Calculated properties

BN (F4̄3m, #216), 1/2⟨110⟩{001} edge dislocation, Burgers vector 1/2⟨110⟩, line along ⟨110⟩, glide plane (001), lowest core structure found, dipole array with cores 11 Å apart | r²SCAN (remark: not checked against measurements; the crystal between the cell's cores is strongly sheared) | shortest B-N bond length at the N core: 1.45 Å | length of the most extended boron–nitrogen bond at the nitrogen core: 1.79 Å | N–N bond distance in the N core: 1.56 Å